crystal; case; theory; remark; isotropic ¹³C hyperfine coupling constant [MHz]; dipolar part of the ¹³C hyperfine interaction, (A∥ − A_iso)/2 [MHz]
cubic diamond (C); Ga_C defect, charge 0, spin 1/2, about C3v symmetry, nucleus: C with 4 C at 1.52 to 1.55 Å, 5.29 Å from the atom with the most spin, mean of 3 alike; r2SCAN on HSE06 geometries; in a test radical the isotropic part was over 25% off the all-electron value; 3.11; 1.36